Q: What does PBEsol give for antipolar orthorhombic (Pbca) ZrO2 with La on 12.5% of the cation sites and compensating vacancies on 3.12% of the O sites, with the dopants filling adjacent cation planes in turn, normal to the polar phase's a axis (stress-free, Zr28La4O62 cell) (remark: not checked against measurements; a more distorted form of the stress-free polar phase is lower)?
A: The ΔE vs. Pca2_1 is -13.6 meV per formula unit.